Calculated properties

DFT (r2SCAN) gives O_i near the a-SiO2/a-InGaZnO4 interface (2.9 Å into the amorphous InGaZnO4 from interface 2, bonded to 2 O + 1 Zn at charge +2, bonded to 1 In + 1 Si + 2 Zn at charge -2) (remark: one site in one model; the glass itself may hold the carrier; its depth differs with its charge; the same calculation in HSE06 missed its lab check) an ε(+1/0) − E_VBM, a-InGaZnO4 of 0.26 eV.